LaLuAg2O2 (Imma) was studied in r²SCAN, where its ρ equals 7.991 g/cm³, its avg. NN distance r_NN equals 2.427 Å, its a-axis lattice constant equals 5.495 Å, its b-axis lattice constant equals 5.583 Å, its length of lattice vector c equals 15.22 Å and its average distance between La and its 4 nearest neighbours equals 2.371 Å.
ScSi2 (Cmcm, no. 63) was studied in r²SCAN, where its ρ equals 3.329 g/cm³, its avg. NN distance r_NN equals 2.573 Å, its a-axis lattice constant equals 3.749 Å, its b-axis lattice constant equals 14.66 Å, its length of lattice vector c equals 3.670 Å and its average distance from the Si site to its 8 nearest neighbors equals 2.712 Å.
Y2Ag (I4/mcm, no. 140) was studied in r²SCAN, where its ρ equals 5.700 g/cm³, its avg. NN distance r_NN equals 3.133 Å, its a-axis lattice constant equals 7.296 Å, its length of lattice vector c equals 6.254 Å and its average distance from the Y site to its 4 nearest neighbors equals 3.136 Å.
SrCaCd2 (Amm2, no. 38) was studied in r²SCAN, where its ρ equals 4.471 g/cm³, its avg. NN distance r_NN equals 3.183 Å, its a-axis lattice constant equals 4.913 Å, its b-axis lattice constant equals 4.349 Å, its length of lattice vector c equals 12.26 Å and its Cd-site bond distance averaged over the first neighbor shell equals 3.265 Å.